Calculated properties

With HSE06 on r2SCAN geometries, we obtain for an O atom (bonded to 1 Ga and 3 Zn; 3.07 Å from the defect) at an O vacancy (charge 0; the missing O was bonded to 1 Ga and 2 Zn; nearest metals Ga at 1.5 Å, Zn at 1.6 Å, Zn at 2.6 Å, Ga at 2.9 Å and Zn at 3.7 Å) in amorphous indium gallium zinc oxide with an atomic ratio of In:Ga:Zn = 1:3:6 (remark: such values missed their lab check; a learned potential made the glass; includes a lasting rearrangement of the glass) a NQCC C_Q for ¹⁷O of 3.17 MHz.
With transition-state theory on rev-vdW-DF2//r2SCAN+rVV10, we obtain for the reaction N-H* + GaMe3 → N-GaMe2* + CH4 (first ligand exchange) on NH₂/NH-terminated β-Si₃N₄(0001) (6.0 NH₂ nm⁻², 6.0 NH nm⁻²) (1.50 nm² cell) (remark: r2SCAN+rVV10 missed its lab check on barriers) a common logarithm of the barrier-crossing frequency per free site, in s⁻¹, from the gas at 1 Torr and 100 °C of -6.1, a common logarithm of the barrier-crossing frequency per free site, in s⁻¹, from the gas at 1 Torr and 200 °C of -5.0, a common logarithm of the barrier-crossing frequency per free site, in s⁻¹, from the gas at 1 Torr and 300 °C of -4.3, a common logarithm of the barrier-crossing frequency per free site, in s⁻¹, from the gas at 1 Torr and 400 °C of -3.7, a common logarithm of the rate constant in s⁻¹ for the adsorbed reactant to cross the barrier at 100 °C of -3.5 and a common logarithm of the rate constant in s⁻¹ for the adsorbed reactant to cross the barrier at 200 °C of -0.1.
Calculations on the step in which adsorbed Al(C₂H₅)₂ and adsorbed ScBr₃ react to give adsorbed Al(C₂H₅)₂Br and adsorbed ScBr₂ on Al/Sc-terminated Al₃Sc(111) with rev-vdW-DF2 yield a Sc-Br bond length in the transition state (breaking bond) of 3.95 angstrom, an Al-Br bond length in the transition state (forming bond) of 2.68 angstrom, an absolute value of the transition-state imaginary frequency, frozen slab of 28 cm-1, a Q_ads^TS (Bader, net) of -0.24 e and a zero-point vibrational energy correction to the forward reaction barrier of -0.03 eV.
With r2SCAN+rVV10, we obtain for the band of the rock of CH3 bonded to Si (the highest in wavenumber of 3 such; 3 modes per cell) at the reacting site after the step N-H* + SiMe3(NMe2) → N-SiMe3* + HNMe2 on AlN(10-10), with one NH2 on each top Al and one H on each top N (0.9 nm² cell) (remark: not checked against measurements; the product may have lower forms) an out-of-plane IR intensity per cell of 13 km/mol.
Calculations on the S + V system (two neutral atoms in free space) (lowest electronic state found, relative to the separate atoms) with scalar-relativistic Hartree-Fock (remark: not checked against measurements) yield an energy relative to the separated atoms at R = 0.5 Å of 799.6 eV, an energy relative to the separated atoms at R = 0.6 Å of 477.6 eV, an energy relative to the separated atoms at R = 0.7 Å of 301.3 eV, an energy relative to the separated atoms at R = 0.8 Å of 185.1 eV, an energy relative to the separated atoms at R = 0.9 Å of 112.5 eV and an energy relative to the separated atoms at R = 1 Å of 70.87 eV.
Calculations on the gas-phase reaction Al(iPr)3 → Al(iPr)2 + iPr with a collision-limit estimate on r2SCAN-D4//PBE0-D3(BJ) (remark: not checked against measurements) yield a log10 k_∞ (s⁻¹), upper bound, 200 °C of -9.1, a log10 k_∞ (s⁻¹), upper bound, 300 °C of -4.0 and a log10 k_∞ (s⁻¹), upper bound, 400 °C of -0.5.
With LAK on r2SCAN geometries, we obtain for an O atom (of a hydroxyl; neighbours Ga at 1.87 Å (which has 3 O), In at 2.18 Å (5 O); H at 0.984 Å; 0.98 Å from the defect) at an O vacancy holding two H (charge +2; as one H on metal and a hydroxyl; the missing O was bonded to 3 In and 1 Ga; nearest metals Ga at 1.9 Å, In at 2.3 Å, In at 2.4 Å, In at 2.6 Å and In at 3.5 Å) in reduced-density amorphous InGaZnO₄ (ρ = 5.53 g cm⁻³) (remark: such values missed their lab check; a learned potential made the glass; includes a lasting rearrangement of the glass) a NQCC C_Q for ¹⁷O of 7.02 MHz and an EFG tensor asymmetry of 0.56.
With PBEsol (partly with r2SCAN force constants) + T-matrix and Boltzmann transport, we obtain for the point defect Li_Ge in Ge (charge -3, Li relaxed off the site, like an interstitial beside a vacancy, no free-carrier scattering, 1e20 defects/cm³) (remark: the same calculation in r2SCAN missed its lab check on dopants that give free carriers; rough, as its electronic state depends on the k-points; the host's gap nearly or wholly closes in this functional; rough, as a distortion around the defect is nearly unstable; the force constants are rough; sensitive to a small gap between the defect's levels) a defect contribution to the mean phonon scattering rate at 0.5 THz of 0.49 ns⁻¹, a defect contribution to the mean phonon scattering rate at 1 THz of 13 ns⁻¹, a defect contribution to the mean phonon scattering rate at 1.5 THz of 100 ns⁻¹, a defect contribution to the mean phonon scattering rate at 2 THz of 100 ns⁻¹, a defect contribution to the mean phonon scattering rate at 3 THz of 120 ns⁻¹ and a defect contribution to the mean phonon scattering rate at 4 THz of 140 ns⁻¹.
Calculations on Cu→Al substitution (Cu in place of Al) at the Σ3 (111)[11̄0] symmetric tilt GB in CsCl-structure RuAl (substituting on the most open Al site, one solute atom per 0.62 nm²) with DFT (r2SCAN) (remark: not checked against measurements) yield a solute segregation energy, referenced to a substitutional site in bulk RuAl (negative values favour segregation) of -0.65 eV.
With transition-state theory on rev-vdW-DF2//r2SCAN+rVV10, we obtain for the reaction RuCp2 → C10H9Ru* + H* (by C-H scission; RuCp2 = bis(cyclopentadienyl)ruthenium) on bare Mo(110) slab (1.12 nm² cell, gas at 10 Pa) (remark: this method missed its lab check on sticking probabilities; crowded by its periodic images) a decadic logarithm of the reverse reaction rate constant, k in s⁻¹, at 250 °C of 4.5 and a log10 of the reaction probability at 250 °C of 0.0.
Calculations on the reaction CH2CH(CH3)2* → H* + CH2C(CH3)2(g) (β-hydride elimination; the group's β H atom goes to the Si atom that bore the alkyl) at the two atoms of one dimer (Si-CH2CH(CH3)2 and Si-H) on otherwise H-passivated Si(001)-(2 × 1) surface (2.36 nm² cell) with RPBE//r2SCAN+rVV10 (remark: not checked against measurements) yield an activation energy of 2.90 eV and a back-reaction barrier from the surface-bound products of 2.24 eV.
Calculations on RuCp2 adsorbed on hydroxylated bixbyite Y2O3(111), with 3.1 bridging OH per nm² (coverage 0.52 per nm², intact) with HSE06-D3//r2SCAN+rVV10 (remark: not checked against measurements) yield an adsorption energy, defined as E(adsorbate/surface) − E(surface) − E(free adsorbate) of -1.14 eV.
With DFT (LDA), we obtain for perovskite SrTiO₃:Zr (1 Zr_Ti per 4 f.u.) ((110) film clamped to the lattice of SrRuO3, space group P1) (remark: not checked against measurements; for one orientation of the dopants) a theoretical electronic band gap of 2.22 eV.
With optB88-vdW//rev-vdW-DF2, we obtain for EtCp-covered Ru(0001) (1.59 nm² cell) (remark: not checked against measurements) a ΔE_f per adsorbate at 0.6 nm^-2 vs. CH₄(g) and H₂(g), mean of 4.62 eV, a ΔE_f per adsorbate at 1.3 nm^-2 vs. CH₄(g) and H₂(g), mean of 4.70 eV, a ΔE_f per adsorbate at 1.9 nm^-2 vs. CH₄(g) and H₂(g), mean of 4.76 eV, a ΔE_f per adsorbate at 2.5 nm^-2 vs. CH₄(g) and H₂(g), mean of 4.81 eV, a ΔE_f per adsorbate at 3.1 nm^-2 vs. CH₄(g) and H₂(g), mean of 5.35 eV and a ΔE_f per adsorbate at 4.4 nm^-2 vs. CH₄(g) and H₂(g), mean of 6.05 eV.
With harmonic transition-state theory on r2SCAN+rVV10//rev-vdW-DF2, we obtain for the reaction TiI3* → TiI2* + I* on N/Ti-terminated TiN(100) (remark: the same calculation in rev-vdW-DF2 missed its lab check on barriers; the saddle has no imaginary mode on a rigid slab) a log10 of the rate constant of the forward reaction in s⁻¹ at 200 °C of 6.2, a log10 of the rate constant of the forward reaction in s⁻¹ at 300 °C of 7.3, a log10 of the rate constant of the forward reaction in s⁻¹ at 400 °C of 8.1 and a lg(k_rev/s⁻¹) at 300 °C, site-normalised, unit coverages of 11.1.
With PBEsol (partly with r2SCAN force constants) + T-matrix and Boltzmann transport, we obtain for the point defect Oᵢ in GaN (charge +1, 1 unpaired electron, no free-carrier scattering, 1e20 defects/cm³) (remark: the same calculation in r2SCAN missed its lab check on dopants that give free carriers; the defect's scattering is probably a little low; leaves out scattering by the defect's spin or reorientation; from a small supercell, whose images affect the defect strongly) a lattice thermal conductivity perpendicular to the c axis at room temperature of 123 W/m-K and a lattice contribution to the thermal conductivity in the c direction at room temperature of 117 W/m-K.
With ωB97M-V/SMD//B3LYP-D4, we obtain for TS2 for cleavage of the Al–Sb bond of the AlSb model cluster Al(OH)₂(H₂O)-SbH₂ by HBr in water (3 further explicit waters, etchant at 1 mol/L, its parts already together, a path on which the metal first binds the new group; at this point: Al-Sb breaks) a bond order (Wiberg) of the Al–Sb linkage to the departing fragment of 0.23, an IAO-derived charge of the aluminum center of 1.29 e and a leaving-antimony IAO charge of -0.49 e.
Calculations on Ge–Ge oxidation in GeF₃–GeH₃ (Ge cluster model) by CH3CO3H(aq) (3 further explicit waters, etchant at 1 mol/L, multistep oxidation) with LC-ωPBE-D3(BJ)/SMD//B3LYP-D4 (remark: this method missed its lab check) yield a Gibbs free energy of association of the separated reactants into the reactant complex at 25 °C of 30.0 kJ mol⁻¹, a Gibbs free energy of TS1 (Ge–O formation, Ge–Ge cleavage and H transfer) relative to the separated reactants at 25 °C of 34.5 kJ mol⁻¹, a Gibbs energy of the first intermediate relative to the separated reactants (with the bond broken and nothing in its place, 25 °C) of 34.4 kJ/mol, a ΔG of IM2 relative to isolated reactants at 25 °C (bond broken, vacated site empty) of 35.5 kJ mol⁻¹, a Gibbs energy of the third intermediate relative to the separated reactants (with the bond broken and nothing in its place, 25 °C) of 31.2 kJ/mol and a Gibbs energy of the fourth transition state relative to the separated reactants (Ge-O forms, Ge-O breaks, O-O breaks and H transfer, 25 °C) of 113.9 kJ/mol.
Calculations on the reaction Sr* + 2 F* + CH3OH(g) → Sr vacancy + SrF(OCH3)(g) + HF(g) at a top Sr atom (originally bonded to 7 F) on (111) SrF₂ surface (1.29 nm² cell) with ωB97M-V//r2SCAN+rVV10 (remark: r2SCAN+rVV10 missed its lab check on which materials etch) yield an energy change of the overall reaction per etched atom of 7.58 eV.
With RPBE//rev-vdW-DF2, we obtain for Ir(EtCp)(CO) adsorbed on Ir(111) (remark: the same calculation in rev-vdW-DF2 missed its lab check) an E_form using solid Ir and CH₄, H₂O and H₂ gases as references of 8.99 eV.
Calculations on a short-circuited W(110)/Hf₀.₅Zr₀.₅O₂(001)/W(110) capacitor with a polar Pca2_1 film (8 cation planes thick, ordered alloy, bcc W strained to fit the film, abrupt single-domain model, polarization counted from cubic fluorite, with 1/2 O removed for each outermost cation at its top interface, polarized away from the top interface) with LDA on r2SCAN+rVV10 geometries (remark: not checked against measurements) yield a ΔΦ_Bn (top interface, vs. stoichiometric interface) of -0.01 eV.
Calculations on the reaction CH3CH(CH3)NC(CH3)N* → CH3C(CH3)NC(CH3)N* + H* on Al/Ni-terminated NiAl(110) with rev-vdW-DF2 (remark: not checked against measurements) yield a reaction energy relative to isolated adsorbed species, without coadsorbate interactions of 0.64 eV.
With CCSD(T)//PBE0-D3(BJ), we obtain for the gas-phase reaction Ir(EtCp)(CO)2 + NH3 → Ir(NH2)(CO)2 + EtCpH (remark: not checked against measurements; the saddle lies below the separated products; the barrier from the reactants' complex may be much higher) a single-step enthalpy barrier at 298 K from separated reactants of 118.7 kJ mol⁻¹.
With rev-vdW-DF2, we obtain for solid Sn(C4H10Se)2Cl4 (C4H10Se has SMILES CC[Se]CC) (molecular crystal, space group P21/c, 2 formula units per primitive cell) (remark: this method missed its lab check on differences between like compounds; melting and decomposition are ignored; this method overstates metal-organics' vapor pressures, on average over tenfold; this functional's sublimation energies depend on the pseudopotentials) a log10(p_vap/Pa) at 25 °C of -8.7, a log10(p_vap/Pa) at 175 °C of 0.5, a log10(p_vap/Pa) at 225 °C of 2.3, a log10(p_vap/Pa) at 275 °C of 3.7 and an equilibrium sublimation temperature at p = 1 Torr of 494 K.
With a collision-limit estimate on r2SCAN-D4//PBE0-D3(BJ), we obtain for the gas-phase reaction GaF → Ga + F (remark: not checked against measurements) a log10 k_∞ (s⁻¹), upper bound, 200 °C of -48.9, a log10 k_∞ (s⁻¹), upper bound, 300 °C of -37.7 and a log10 k_∞ (s⁻¹), upper bound, 400 °C of -29.8.
Calculations on an O atom (bonded to 1 In, 1 Ga and 2 Zn; 3.04 Å from the defect) at an O vacancy holding one H (charge -1; as H on metal; the missing O was bonded to 1 In and 3 Zn; nearest metals Zn at 1.6 Å, Zn at 1.8 Å, In at 2.0 Å, Zn at 2.1 Å and Zn at 3.5 Å) in amorphous indium gallium zinc oxide with an atomic ratio of In:Ga:Zn = 1:1:4 with DFT (r2SCAN) (remark: such values missed their lab check; a learned potential made the glass; it may ionize in a larger cell; metals trap two of the electrons, and in HSE06 such forms are almost never as stable as charge +1; the sign means little, as η is near 1) yield a NQCC C_Q for ¹⁷O of -1.77 MHz and an EFG tensor asymmetry of 0.95.
With DFT (r2SCAN), we obtain for the N_O defect in a-In-Ga-Zn-O with a cation ratio of In:Ga:Zn = 2:2:1 (at an O site originally bonded to In at 2.05 Å, In at 2.07 Å, In at 2.14 Å) (remark: a learned potential made the glass; not checked against measurements, and a related check on crystals missed; one site in one model) a (1+/1−) thermodynamic transition level above the valence band edge of 0.74 eV.
With PBE0-D3(BJ)//ωB97X-D3(BJ), we obtain for the gas-phase dissociative electron attachment e⁻ + IrFCl2 → IrFCl + Cl⁻ (remark: not checked against measurements) an E_th (thermochemical, 0 K) of -0.89 eV.
With PBE0-D3(BJ)/SMD//B3LYP-D4, we obtain for H₂SO₄-mediated Si–O bond hydrolysis in Si(OH)₃–OSiH₃ (SiO₂ cluster model) in water (3 further explicit waters, etchant at 1 mol/L, its parts already together, associative path) (remark: this method missed its lab check; the change with temperature is unreliable) a base-10 logarithm of the per-bond Eyring rate in s⁻¹ at 80 °C and a pre-associated etchant concentration of 1 mol L⁻¹ of 0.2 and a base-10 logarithm of the per-bond Eyring rate in s⁻¹ at 160 °C and a pre-associated etchant concentration of 1 mol L⁻¹ of 0.7.
Calculations on gaseous SbH2Cl with PBE0-D3(BJ) yield a dipole moment μ of 2.35 D, a HOMO level of -7.71 eV, a theoretical E_gap (HOMO-LUMO) of 5.91 eV, a zero-point vibrational energy (ZPVE) of 38.0 kJ mol⁻¹, a S⦵(298 K) of 279 J/(mol K) and an ω of the strongest IR band (harmonic) of 1954 cm-1.
With r2SCAN ΔSCF on r2SCAN+rVV10 geometries, we obtain for an F atom (bonded to Sn; accepting an H bond from O; one of 2 alike) of intact adsorbed SnF4 on α-cristobalite SiO₂(101) surface with 4.9 single silanol groups per nm² (coverage 0.61 per nm²) (remark: not checked against measurements) a F 1s core-electron binding energy shift (ΔCEBE) relative to F bound to Sn in an isolated SnF₄ molecule of -1.94 eV, a F 1s XPS shift due to initial-state effects, relative to Sn-bound F in SnF₄ vapor of -1.05 eV and a final-state effect on the F 1s core-electron binding energy shift from F bonded to Sn in gaseous SnF₄ of -0.89 eV.
With DFT (LDA), we obtain for wurtzite Al₀.₇₅Sc₀.₂₅N doped with 25% Ga on the cation sites (stress-free, one quasi-random Al24Sc12Ga12N48 cell, single domain) (remark: the same calculation in r2SCAN+rVV10 missed its lab check) a piezoelectric strain constant d33 of 13.8 pm/V, a piezoelectric strain constant d31 of -5.4 pm/V, a piezoelectric strain constant d15 of -3.4 pm/V and an effective thin-film piezoelectric constant d33,f, clamped in plane, along c of 8.21 pm/V.